DFT results

1. tetragonal FeS (P4/nmm), two-dimensional crystal, number of layers: 2: PBE+D3(BJ) (remark: doubtful) mean nearest-neighbour distance 2.158 Å, vertical distance between the top and bottom atoms 7.361 Å, mean layer spacing 4.918 Å
2. RhPb2 (I4/mcm), (101) surface, 11.0 Å film: PET-OMAD-S (machine-learned potential) surface formation energy 0.66 J m⁻²
3. rhombohedral InGa2Al2Sb5 (R3m), (11-20) facet, 6.6 Å slab: LDA (remark: doubtful: it includes the strain energy of another functional's geometry) surface formation energy 0.65 J m⁻²
4. rhombohedral SnP3 (R-3m), neutral vacancy on the P sublattice, 32-atom supercell: PBE mean outward relaxation of the nearest neighbours around the defect 0.091 Å, largest displacement of a host atom 0.774 Å
5. FeCo3PtNi3 (P-4m2), Mn substituting for Co (next to 4 Co, 4 Ni and 4 Pt), 1 in 12: PBEsol a-axis length 3.583 Å, cell parameter along the c axis 6.977 Å, average bond length at the dopant site (12 nearest neighbors) 2.559 Å, lattice volume change on a per-atom basis 0.481 %
6. orthorhombic HfTiSi4 (Amm2), neutral vacancy on the Ti sublattice, vs. pure elements, 30 atoms/cell: PBE formation energy E_f 2.66 eV
7. orthorhombic Hg4ZnTe5 (Imm2), (100) facet, 4.5 Å slab: LDA mean nearest-neighbour distance 2.641 Å, slab thickness between the outermost nuclei 2.897 Å, shortest interatomic contact 2.518 Å
8. tetragonal TiTaRu2 (P4/mmm), (110) facet, 6.5 Å slab: PET-MAD-S 1.6 (machine-learned potential) surface formation energy 2.54 J m⁻²
9. rhombohedral Ga5P3As2 (R3m): PBE cell volume per atom 22.0 A^3/atom
10. rhombohedral MgSiN2 (R-3m), (11-20) facet, 7.1 Å slab: r2SCAN IP 4.27 eV
11. tetragonal SrAg2Si2 (I4/mmm), neutral vacancy on the Si sublattice, vs. pure elements, 25 atoms/cell: r2SCAN+SOC (remark: doubtful: it includes the strain energy of another functional's geometry) formation energy E_f 1.44 eV
12. cubic Zn (Fm-3m), (001) facet, 3.8 Å slab: PBEsol surface formation energy 1.06 J m⁻²; vs observed: Zn (phase not stated): mean surface energy = 0.83 J/m² (high temperature, printed temperature unit doubtful)
13. hexagonal AgRu (P-6m2): RPBE density of states within about 0.2 eV of the Fermi energy 1.383 states/eV per atom, average vF 3.459 10⁵ m/s
14. rhombohedral GeSb2Te4 (R3m): LDA (remark: doubtful: it includes the strain energy of another functional's geometry) formation energy from the elements -0.09 eV per atom; vs observed: GeSb2Te4 (layered tetradymite-like, R-3m): formation enthalpy = -79.14 kJ/mol (298 K, silver-saturated, extrapolated from 455-505 K, EMF of galvanic cells)
15. hexagonal BN (P-6m2), two-dimensional crystal, number of layers: 1: LDA EA 1.48 eV; vs observed: BN (cubic, F-43m): electron affinity = -0.3 eV
16. trigonal InBP2 (P3m1), neutral vacancy on the P sublattice (4-fold site), 36-atom supercell: r2SCAN largest displacement of a host atom 0.401 Å